Simulation summary

amorphous ternary oxide containing indium and zinc in a mole ratio of 1 to 2, Zn atom (bonded to 4 O; 3.80 Å from the defect) at an O vacancy holding one H (charge -1; as H on metal; the missing O was bonded to 3 Zn; nearest metals Zn at 1.7 Å, Zn at 1.7 Å, Zn at 2.8 Å, Zn at 3.1 Å and In at 3.1 Å) by DFT-r2SCAN (remark: not checked against measurements; a learned potential made the glass; it may ionize in a larger cell; metals trap two of the electrons, and in HSE06 such forms are almost never as stable as charge +1; includes a lasting rearrangement of the glass; without the cell's charged background, about 0.2 eV higher per unit of positive charge; with the core hole its sign may differ) → initial-state ΔBE(Zn 1s) vs. the Zn mean in the defect-free film 0.01 eV, defect-induced initial-state shift in the Zn 1s binding energy of the same atom -0.03 eV